- calcium niobium oxide Ca₄Nb₂O₉ (P3c1): r²SCAN mean atomic volume 13.2 Å3/atom
- MgGa(BO3)(CO3) (R3): r²SCAN+rVV10 mean atomic volume 8.9 Å3/atom